DFT (r2SCAN) predicts that AgCu3I4 (Pmn21) has a compression modulus of 39 GPa.